formula & space group & system & theory & remark & result \\
\hline
monoclinic C16H11BrO & P21/c & at a pressure of 3 GPa & r²SCAN+D3(BJ) & doubtful: the cell isn't fully relaxed & harmonic average of the effective mass of holes over crystal directions 2.697 m₀ \\
orthorhombic AlInS2 & Ima2 & - & r²SCAN+rVV10 & - & harmonic average of the effective mass of holes over crystal directions 0.534 m₀; total energy with respect to the I4/mcm structure 74.81 meV/atom \\
tetragonal Hg2GeTe4 & I-42m & - & PBEsol & - & E_f -0.08 eV atom⁻¹ \\
tetragonal InCoMn & I4mm & - & PBEsol & - & calculated electronic band gap 0.00 eV \\
C8H5ClP4 & P-1 & - & rVV10 & - & E_f 0.12 eV atom⁻¹ \\
Ti2CoN2 & I4/mmm & - & MACE-MPA-0 (machine-learned potential) & - & bulk modulus 241 GPa \\
monoclinic AuAgTa16 & C2/m & - & EAM (force field) & - & V/N 18.2 Å³/atom \\
orthorhombic NiCu3Ti2 & Cmmm & constrained to the Ti2Cu3Al lattice & r2SCAN & - & mean density of states in a window of roughly ±0.2 eV centred on EF 0.745 states/eV per atom; near-EF spin polarization 13.17 %; max. atomic spin moment ms 0.792 Bohr magnetons \\
orthorhombic Mn4SSe2Te & Pmm2 & at a pressure of 2 GPa & SevenNet-l3i5 (machine-learned potential) & - & V/N 25.5 Å³/atom \\
orthorhombic NbCa3N3 & Cmcm & - & PBEsol & without LO-TO splitting & top zone-centre optical mode 770 cm^-1 \\
tetragonal PtHfO4 & I41md & - & r²SCAN+rVV10 & doubtful: it includes the strain energy of another functional's geometry & E_f -2.26 eV atom⁻¹ \\
ScBiO4 & Cmmm & at 2 GPa & LMBJ & - & harmonic average of the effective mass of holes over crystal directions 2.118 m₀ \\